At the transition-state theory on HSE06-D3(BJ)//r2SCAN+rVV10 with a CCSD(T) cluster correction level, the reaction SnCl4(g) + H* → SnCl3* + HCl(g) (exchange with a surface group; the two bonds swap partners) at a surface Si atom at a step's edge on hydrogen-terminated Si(001)-2×1 surface with SB steps in the non-rebonded configuration (A = 4.73 nm² per surface cell) (remark: not checked against measurements) shows a log10 of the reaction rate per free site in s⁻¹ from the gas at 1 Torr and 400 °C of -9.3, a log10 of the reaction rate per free site in s⁻¹ from the gas at 1 Torr and 600 °C of -6.6, a log10 of the reaction rate per free site in s⁻¹ from the gas at 1 Torr and 800 °C of -4.8, a log10 of the reaction rate per free site in s⁻¹ from the gas at 1 Torr and 1000 °C of -3.6, a log10(k/s⁻¹) from the adsorbed state at 400 °C of -1.2 and a log10(k/s⁻¹) from the adsorbed state at 600 °C of 2.1.

According to transition-state theory on HSE06-D3(BJ)//r2SCAN+rVV10, the etch step (*O)3ZrF + HCl(g) → (*O)2ZrClF···*OH (HCl adding across the Zr-O back bond; Zr in place of the reacting Si atom) on OH-terminated SiO₂(101) (α-cristobalite, single silanols, 4.9 OH nm⁻²) (simulation cell of 1.63 nm²) (remark: r2SCAN+rVV10 missed its lab check on barriers) has a log10 of the reaction rate per free site in s⁻¹ from the gas phase at 1 Torr and 250 °C of 4.1 and a log10 of the reaction rate per free site in s⁻¹ from the gas phase at 1 Torr and 600 °C of 3.5.